Simulation summary

With DFT (r2SCAN), we obtain for threefold-coordinated Si with back bonds to one Ge, one O and one Si near the interface of HfO$_2$/SiO$_2$ on Si-strained Si$_{0.5}$Ge$_{0.5}$(001) (0.7 Å into the Si0.5Ge0.5 from interface 1, the upper (001) face of Si0.5Ge0.5 against SiO2, total charge +1, reaction: Si-H → bare Si + H in a nearby bond) (remark: one path at one site in one model; the same calculation in HSE06 missed its lab check) an energy of the transition state relative to the neutral passivated site alone and a hole at the valence-band edge of Si$_{0.5}$Ge$_{0.5}$ of 3.09 eV and an energy of the final state relative to the neutral passivated site alone and a hole at the valence-band edge of Si$_{0.5}$Ge$_{0.5}$ of 2.30 eV.